DFT results

| Compound | Space group | System | Theory | Remark | Result |
|---|---|---|---|---|---|
| O vacancy holding one H in amorphous Ga-Zn oxide (Ga:Zn = 2:1) | - | Ga–H–Zn bridge in charge state +1, Ga–H 1.56 Å, H–Zn 2.24 Å, min. H···O separation 2.64 Å | r2SCAN | a learned potential made the glass; this method's wavenumbers just missed their lab check | highest harmonic wavenumber of H 1892 cm-1; Bader charge of H -0.41 e |
| AlMo$_{3}$ | Pm$\bar{3}$n | V$_\text{Al}$ | RPBE + dilute-defect thermodynamics | the same calculation in r2SCAN missed its lab check on diffusion in compounds | effective (Arrhenius) formation energy at 300 °C (stoichiometric crystal) 2.91 eV; effective (Arrhenius) formation energy at 300 °C (0.2 at.% excess Al) 3.84 eV; effective (Arrhenius) formation energy at 300 °C (0.2 at.% excess Mo) 1.98 eV |